Simulation summary

[LDA] Cu4 Ge1 S4 Si1 Te4 Zn2 (Amm2) (remark: doubtful: it includes the strain energy of another functional's geometry): enthalpy of formation = -0.28 eV per atom
[r²SCAN] Ag1 Au2 (Cmcm), (100) surface plane, 10.2-Å-thick slab: mean nearest-neighbour distance = 2.856 angstrom, vertical distance between the film's topmost and bottommost nuclei = 8.267 angstrom, shortest interatomic distance = 2.831 angstrom
[LDA] S2 Se1 Te1 Zn4 (Cm): enthalpy of formation = -0.65 eV per atom
[GAM] Al3 Cu2 Pt1 Zr3 (P-62m) (remark: doubtful: it includes the strain energy of another functional's geometry): enthalpy of formation = -0.47 eV per atom
[HISS] Cr1 P1 Pd5 (P4/mmm), neutral missing Pd atom (12-fold site), periodic cell with 28 atoms: mean density of states in a window of roughly ±0.4 eV centred on E_F = 0.248 states/eV per atom, spin polarization around the Fermi energy = 25.58 %, total magnetization of the cell = 14.93 μ_B, maximum local spin moment = 3.595 μ_B
[LDA] Al1 As3 In2 (Cmc21): hole effective mass (harmonic mean over directions) = 0.070 m_e
[r²SCAN] Ag1 Cl6 K1 Ru1 (P312), neutral He interstitial, periodic cell with 27 atoms: maximum host-atom displacement = 0.082 angstrom
[HSE] Ga2 Mg6 Pt1 (P-62m), (10-10) surface plane, 13.4-Å-thick slab: workfunction = 3.84 eV